DFT results

Crystal & Symmetry & Method & Result \\
\hline
sulvanite-type Cu$_{3}$TaSe$_{4}$ & - & r²SCAN & bulk modulus B 38 GPa \\
Hg$_{8}$Cd$_{7}$RhO$_{16}$ & C2/m & HSE & theoretical band-gap energy 0.00 eV \\
BaRh$_{3}$Si$_{2}$(101) surface & Imma & r²SCAN & surface energy γ 1.28 J/m^2 \\
Ti3Si2 & P4/mbm & r²SCAN & ρ 4.38 g/cm^3; energy relative to the most stable decomposition products 13 meV atom⁻¹; cohesive energy 5.46 eV per atom; DOS at the Fermi level 0.75 per eV per atom \\